r2SCAN run on W6PCl17 (Imm2), neutral interstitial Cl, 24-atom cell, from the pure elements (remark: doubtful: it includes the strain energy of another functional's geometry) finished: formation energy E_f = 1.42 eV
r2SCAN run on weberite strontium pyroantimonate, neutral vacancy on the O sublattice (site 1 of 3), 44-atom cell, from the pure elements finished: formation energy E_f = 4.32 eV
SevenNet-0 (machine-learned potential) run on Ca2CoTeO6 (P21/c) finished: lowest optical-branch frequency at the BZ center (negative for an imaginary mode) = 89.91 cm⁻¹
r²SCAN-L run on Fe7Ni2 (0001) (P-3m1), 21.9 Å film finished: calculated E_g = 0.00 eV
HSE06 run on NbW3Mo (Fmm2) finished: density of states within about 0.2 eV of the Fermi energy = 0.337 states/eV per atom
LDA run on PdSeI2 (P-1), (010) surface, 19.0 Å film finished: electron work function = 5.84 eV
BEEF-vdW run on CaZrNbVO8 (I-4m2) finished: bulk modulus B_0 = 128 GPa
PET-OMat-S (machine-learned potential) run on WMo3Se5Te3 (Pm), neutral vacancy on the Mo sublattice (site 2 of 3), 24-atom cell, from the pure elements (remark: doubtful: it includes the strain energy of another functional's geometry) finished: formation energy E_f = 3.51 eV
rSCAN run on FeGaAl (I4mm), (110) surface, 10.7 Å film finished: maximum atom-resolved spin moment = 2.340 μB
r2SCAN run on In5Te2SeS2 (11-20) (R-3m), 6.2 Å film finished: density of states within about 0.2 eV of the Fermi energy = 0.176 states/eV per atom
HISS run on Ca3ZnO4 (Pmn21), substitutional N on the O site (site 3 of 3), 1 in 16 (remark: doubtful) finished: calculated widest DOS gap near the Fermi level E_F = 3.351 eV
r2SCAN run on Ni2B (I4/mcm), Ta substituting for Ni, 1 in 16 finished: unit-cell parameter a = 5.005 Å, lattice constant c = 4.258 Å, ⟨d_NN⟩ (dopant site, 15-fold coordination) = 2.529 Å, ΔV/V (per-atom volumes) = 4.207 %
PBEsol run on Co3NiP4 (Pm), neutral vacancy on the Ni sublattice, 32-atom cell, from the pure elements finished: formation energy E_f = 1.19 eV
HSEsol run on Pt4NiAu (1 0 1) (P4/mmm), 10.7 Å film finished: net spin moment = 0.34 Bohr magnetons per atom
r2SCAN run on MgAg2Cu (Fm-3m), (110) surface, 6.7 Å film finished: mean nearest-neighbor separation = 2.687 Å, extent of the slab's atomic coordinates along the surface normal = 4.827 Å, minimum distance between any two atoms = 2.647 Å
PET-MAD-S 1.6 (machine-learned potential) run on ScIrGa (Pnma) finished: lowest optical-branch frequency at the BZ center (negative for an imaginary mode) = 42.62 cm⁻¹
LDA run on strontium carbonate (0 1 0) (P21/m), 10.1 Å film finished: ionization energy = 6.28 eV
rVV10 run on HfVS2Se2 (C2/m) finished: unit-cell parameter a = 13.37 Å, lattice parameter b = 3.558 Å, lattice constant c = 6.190 Å, crystal density = 5.727 g/cm^3, mean nearest-neighbor separation = 2.499 Å, β angle of the conventional unit cell = 117.2 degrees
mBEEF run on TiCr3C2N2 (C2/m) finished: density of states within about 0.4 eV of the Fermi energy = 0.460 states/eV per atom
r2SCAN run on Cd3HgSe4 (Pmn21), substitutional S on the Se site (site 1 of 3), 1 in 16 finished: unit-cell parameter a = 8.670 Å, lattice parameter b = 7.509 Å, lattice constant c = 7.081 Å, ⟨d_NN⟩ (dopant site, 4-fold coordination) = 2.566 Å, ΔV/V (per-atom volumes) = -0.787 %
MACE-MPA-0 (machine-learned potential) run on NbMnCoGa (F-43m) finished: bulk modulus B_0 = 175 GPa
r²SCAN+SOC run on TaNb2Ge2 (P4/mbm), substitutional In on the Ge site, 1 in 12 finished: density of states within about 0.4 eV of the Fermi energy = 0.485 states/eV per atom
r2SCAN run on Ni3ZnSi2 (P6/mmm), substitutional Co on the Ni site, 1 in 18 finished: energy of substitution = 0.38 eV
r2SCAN run on Ti3GaN (1 0 1) (P4/mbm), 13.5 Å film finished: density of states within about 0.2 eV of the Fermi energy = 0.826 states/eV per atom
HISS run on BaSr2Fe2O6 (1 0 1) (I4/mmm), 3.8 Å film (remark: not the ground state) finished: net spin moment = 0.91 Bohr magnetons per atom
r2SCAN run on Ti2TaMoSi4 (Pmm2), neutral vacancy on the Mo sublattice, 32-atom cell finished: mean outward displacement of first-shell atoms from the defect site = -0.073 Å, displacement d_max of the most displaced host atom = 0.176 Å
MACE-MPA-0+D3(BJ) (machine-learned potential) run on BeSiP2 (I-42d) finished: Voigt–Reuss–Hill shear modulus = 58.22 GPa, polycrystalline Young's modulus (Hill) = 148.1 GPa, C11 = 156.0 GPa, C12 = 83.37 GPa, C13 = 84.87 GPa, C33 = 154.9 GPa
r2SCAN run on Sc2PdCuAl4 (Amm2), Zr substituting for Sc (next to 10 Al and 3 Cu), 1 in 8 finished: unit-cell parameter a = 6.634 Å, lattice parameter b = 4.152 Å, lattice constant c = 9.707 Å, ⟨d_NN⟩ (dopant site, 13-fold coordination) = 3.023 Å, ΔV/V (per-atom volumes) = -0.238 %
r2SCAN run on ScRhCoSi2 (I-4m2), (100) surface, 7.7 Å film finished: mean nearest-neighbor separation = 2.376 Å, extent of the slab's atomic coordinates along the surface normal = 6.051 Å, minimum distance between any two atoms = 2.216 Å
r2SCAN run on Nb2Se3, Ta substituting for Nb (site 1 of 2) in a sheet, 1 in 14 (remark: doubtful) finished: thickness between the outermost atoms = 6.822 Å, ⟨d_NN⟩ (dopant site, 6-fold coordination) = 2.599 Å
r2SCAN run on C11b Cr2Al, substitutional Ni on the Al site, 11.1% Ni finished: density of states within about 0.4 eV of the Fermi energy = 0.773 states/eV per atom
SCAN+rVV10 run on CsHSe (R3m), neutral Se vacancy, 36-atom cell, from the pure elements (remark: doubtful: it includes the strain energy of another functional's geometry) finished: formation energy E_f = 2.35 eV